Computed values

Q: What does r²SCAN give for a (11-20)-oriented surface of K4MgCdSn2 intermetallic (P-6m2) (t_film = 10.4 Å)?
A: The CBM depth below vacuum is 2.51 eV.